corundum-type In2O3 (space group R-3c) by an optimally tuned hybrid with spin-orbit coupling → theoretical band gap 3.23 eV; vs expt.: band gap 3.0 eV (corundum type, approximate)
Mg7InV8O16 (space group P-1) by HSE → theoretical band gap 1.08 eV
stannous sulfate (SnSO4) (space group Pnma) by HSE → theoretical band gap 5.27 eV
CsBe4(BO3)3 (space group Pnma) by r²SCAN → theoretical band gap 6.07 eV
Ca6Cu2Sn7 (space group C2/m) by HSE → theoretical band gap 0.00 eV
Nb4Fe4Si7 (space group I4/mmm) by r²SCAN → theoretical band gap 0.00 eV
BaPb4Zr5O15 (space group Cm) by HSE → theoretical band gap 4.27 eV
LaGd7Mo12O48 (space group Cm) by HSE → theoretical band gap 5.08 eV
KBS2 (space group R-3c), start: r²SCAN by GW (G0W0 from r²SCAN) → theoretical band gap 4.97 eV
Cs4BaI6 (space group R-3c) by HSE → theoretical band gap 4.92 eV
rhombohedral antimony (space group R-3m) by r²SCAN → theoretical band gap 0.00 eV; vs expt.: Sb (amorphous): band gap 0.1 eV
SrPrEuNbO6 (space group P-1) by HSE (remark: 4f levels left out) → theoretical band gap 1.56 eV